Simulation summary

We ran CHGNet 0.3.0+D3(BJ) (machine-learned potential) on trigonal WTiBaO6 [P312, No. 149] (remark: without LO-TO splitting) and found that its highest-frequency Γ mode without LO–TO splitting is 727 1/cm. When trigonal BiMg4 [P-3m1, No. 164] is calculated with HSE06, the volume is 25 Å³ per atom. We ran BLYP on hexagonal Nb5MoN6 [P-6m2, No. 187] and found that its electronic DOS in a window of about ±0.4 eV centered on the Fermi energy is 0.296 states/eV per atom. We ran GGA-PBEsol on monoclinic TlRbCs2F4 [P2/m, No. 10] and found that its lowest zone-centre optic mode frequency (negative when imaginary) is -30.95 1/cm, its orientationally averaged electronic relative permittivity ε_r,∞ is 2.716 and its n_∞ (orientational average) is 1.648.